With r2SCAN, we obtain for monoclinic NiP2 (C2/c) a me* at 11° from a of 0.086 m_e, an electron effective mass at 11° from the normal to the ab plane of 0.50 m_e and an electron effective mass along the b axis of 0.75 m_e.
Calculations on Cs2CuFe3F12 (P-1) with r2SCAN+U yield a me* at 14° from a of 5.0 m_e and an electron m* at 16° relative to [110] of 19 m_e.
Calculations on rhabdophane-type cerium phosphate with r2SCAN+U yield an ab-plane effective electron mass of 37 m_e.
Calculations on monoclinic Al2Se5Sn2 (No. 12) with r2SCAN+rVV10 yield a me* at 9° from a of 0.31 m_e, an electron effective mass along the b axis of 0.36 m_e and an electron effective mass at 9° from the normal to the ab plane of 0.77 m_e.
With r2SCAN+U, we obtain for monoclinic AsCCrNa2O7 (No. 11) an electron effective mass along the b axis of 0.83 m_e, a me* at 7° from the (100) plane normal of 9.6 m_e and an electron mass 7° off the c-axis of 15 m_e.
With r2SCAN, we obtain for Li4RuSiO6 (C2) a me* at 2° from the (100) plane normal of 4.0 m_e, an electron mass 2° off the c-axis of 6.9 m_e and an electron effective mass along the b axis of 7.2 m_e.
With r2SCAN+U+rVV10, we obtain for monoclinic Cl5GaMn (No. 15) an electron mass 6° off the c-axis of 0.53 m_e, a me* at 6° from the (100) plane normal of 0.62 m_e and an electron effective mass along the b axis of 0.73 m_e.
With r2SCAN, we obtain for monoclinic MgO12Te3W (No. 3) an electron effective mass along the b axis of 0.81 m_e, an electron effective mass at 2° from the normal to the ab plane of 0.82 m_e and a me* at 2° from a of 1.4 m_e.